Computed values

r2SCAN gives the V_{Ru}^× defect in tetragonal TiRuO4 (#113) (24-atom simulation cell, with respect to the elemental phases) a formation energy E_f of 4.98 eV.
PET-OMat-S (machine-learned potential) predicts that a neutral Te-on-W antisite (next to 2 Mo and 6 Te) in W2Mo2SeTe7 (Pm) (24-atom cell, from the pure elements) (remark: doubtful: it includes the strain energy of another functional's geometry) has a formation energy E_f of 2.45 eV.
PET-OMat-S (machine-learned potential) predicts that the Ge_{i}^× defect in trigonal ordered Ge1.5Si1.5N4 (#159) (28-atom simulation cell, with respect to the elemental phases) has a formation energy E_f of 4.41 eV.
LDA gives the V_{Br}^× defect in matlockite-type CaFBr (24-atom simulation cell, with respect to the elemental phases) (remark: doubtful: it includes the strain energy of another functional's geometry) a formation energy E_f of 4.64 eV.